{"formula": "amorphous InGaZnO4 with a low mass density of 5.24 g cm⁻³", "case": "Ga atom (bonded to 5 O at 1.87 to 2.17 Å), sample 6, generated by quenching, no defect introduced", "xc": "HSE06 on r²SCAN geometries", "remark": "such values missed their lab check; a learned potential made the glass", "⁷¹Ga quadrupole coupling C_Q (eQV_zz/h) [MHz]": 5.8}